Computed values

When tetragonal AlPt₂CaGe in No. 129 is calculated with rMS-RPBEl (remark: doubtful: it includes the strain energy of another functional's geometry), the energy of formation is -0.94 eV/atom.